Computed values

compound; space group; case; theory; remark; E_form (EF at midgap) [eV]
ordered In0.75Al0.25As; P-43m, No. 215; point defect O_{As}, under the most favorable growth conditions for the defect; r²SCAN+rVV10 with HSE06 band edges; further charges may be stable; 3.22